Q: What does DFT-HSE06 give for Mg on Si's site next to O on C's site in 4H-SiC (P63mc)?
A: The net spin magnetic moment ms at defect charge +1 is 1 μ_B, the net spin magnetic moment ms at defect charge 0 is 0 μ_B and the net spin magnetic moment ms at defect charge -1 is 1 μ_B.

Task: estimate the DFT-HSE06 result for a Mg–Zr defect pair (Mg_{Hf}–Zr_{Hf}) in ferroelectric orthorhombic hafnium oxide.
Answer: net spin magnetic moment ms at defect charge 0 0 μ_B and net spin magnetic moment ms at defect charge -2 0 μ_B

Task: estimate the DFT-HSE06 result for a Hf–Si defect pair (Hf_{Zr}–Si_{Zr}) in monoclinic zirconia (remark: some electrons of Hf_Zr–Si_Zr(-2) may be the host's own).
Answer: net spin magnetic moment ms at defect charge -2 0 μ_B